DFT results

| Compound | Space group | Functional | Result |
|---|---|---|---|
| NaCdIn2 | Cmcm | r2SCAN | imaginary part of the interband dielectric function at 3 eV 12; imaginary part of the interband dielectric function at 5 eV 2.0 |
| Rb2PuAs2O6 | P-3m1 | r2SCAN+U | mean net atomic charge of Rb from Bader analysis 0.85 e; mean net atomic charge of Pu from Bader analysis 2.56 e; mean net atomic charge of As from Bader analysis 1.72 e; mean net atomic charge of O from Bader analysis -1.28 e |
| VF$_5$ | P2$_1$2$_1$2$_1$ | r2SCAN+rVV10 | band-gap shift per unit pressure 30.4 meV/GPa; calculated derivative of the band gap with respect to ln V -0.47 eV; calculated direct-gap volume deformation potential a$_V$ -0.48 eV; bulk modulus 15.3 GPa |
| KGeVS$_3$ | P2$_1$/m | r2SCAN shifted to the HSE06 gap | calculated absorption onset energy minus bandgap 0.03 eV; lowest photon energy with direct absorption coefficient α$_{dir}$ ≥ 10 μm⁻¹ 1.05 eV; coefficient of direct absorption for 589 nm light 20 per μm; ideal solar cell efficiency for a 0.5 μm thick absorber with direct absorption only 28.6 % |
| La$_3$Ga$_2$Ge$_4$ | C2/m | r2SCAN | free-carrier plasma frequency 3.62 eV; root mean square (RMS) electron velocity on the Fermi surface 5.58 ×10⁵ m/s; product of electrical resistivity ρ and carrier mean free path λ 22.2 ×10⁻¹⁶ Ω m²; lowest Drude plasma frequency 2.88 eV; largest principal plasma frequency 4.15 eV; ρ × λ (best axis) 17.6 ×10⁻¹⁶ Ω m² |
| BaFeZnGa2 | P4/mmm | r2SCAN | absorptive part ε$_2$ of the interband dielectric function averaged from 800 to 2500 nm 19 |
| Co$_2$VS$_3$ | P2$_1$/m | r2SCAN+rVV10 | K$_0$ 39 GPa |
| Li4Tl3Sn | I4/mmm | r2SCAN | imaginary part of the interband dielectric function at 3 eV 1.8; imaginary part of the interband dielectric function at 5 eV 4.9 |
| CuScSnSeS2 | Cmcm | r2SCAN | mean Bader basin volume V$_{Bader}$ of Cu 12.5 Å³; mean Bader basin volume V$_{Bader}$ of Sc 10.4 Å³; mean Bader basin volume V$_{Bader}$ of Sn 21.9 Å³; mean Bader basin volume V$_{Bader}$ of Se 26.9 Å³; mean Bader basin volume V$_{Bader}$ of S 25.9 Å³ |
| SmNi2Sb2 | No. 129 | r2SCAN | mass density 8.72 g/cc |
| Hf$_2$CoNi$_9$ | P4/mmm | r2SCAN | magnetic moment at the Co site 2.22 μB |
| FrIn$_3$Br$_8$ | P-3m1 | HSE06 | calculated energy band gap 2.69 eV |
| Sc$_2$NbRu$_5$B$_2$ | P4/mbm | r2SCAN | average volume per atom 13.6 Å3/atom |
| NaFeMo$_2$O$_8$ | C2/c | r2SCAN+U | V$_{zz}$ at the Na nucleus 0.52 ×10²¹ V/m²; η of the EFG at Na 0.65; absolute value of the nuclear quadrupole coupling constant of sodium 1.30 MHz; highest-frequency Na NQR line 0.694 MHz; V$_{zz}$ at the Fe nucleus 1.75 ×10²¹ V/m²; η of the EFG at Fe 0.80 |
| Na$_3$PdCr$_2$Se$_6$ | C2/m | r2SCAN shifted to the HSE06 gap | calculated absorption onset energy minus bandgap 0.15 eV; lowest photon energy with direct absorption coefficient α$_{dir}$ ≥ 10 μm⁻¹ 1.03 eV; coefficient of direct absorption for 589 nm light 23 per μm; ideal solar cell efficiency for a 0.5 μm thick absorber with direct absorption only 18.2 % |
| Tl$_2$Nb$_3$Br$_9$ | C2/m | r2SCAN+rVV10 | mean net atomic charge of Tl from Bader analysis 0.70 e; mean net atomic charge of Nb from Bader analysis 1.23 e; mean net atomic charge of Br from Bader analysis -0.57 e |